Calculations on In₂AlCo₃Ir₃Hf₃ in Imm2, orthorhombic with DFT-r2SCAN yield a VRH Poisson's ratio of 0.306, a polycrystalline longitudinal elastic wave velocity vl of 4.665 km s⁻¹, a transverse elastic wave velocity in the polycrystal of 2.468 km s⁻¹ and a θD from elastic constants of 327.4 K.